Calculated properties

Crystal & Symmetry & Method & Remark & Top optical phonon [cm⁻¹] \\
\hline
orthorhombic BaSi2O2N2 & Cmc21, No. 36 & r²SCAN & without LO-TO splitting & 1025 \\